{"formula": "ZnHg4Se2Te3", "sg": "I-4m2", "case": "on the lattice of CdHg4Se2Te3", "xc": "SG4", "bulk modulus B0 [GPa]": 38}
{"formula": "C16H11ClO", "sg": "P1", "case": "+0.75% uniaxial strain along [010]", "xc": "PET-OMat-S+D3(BJ) (machine-learned potential)", "ΔE vs. the undeformed cell [meV per atom]": 0.070, "uniaxial stress (+ tensile, − compressive) [GPa]": 0.117}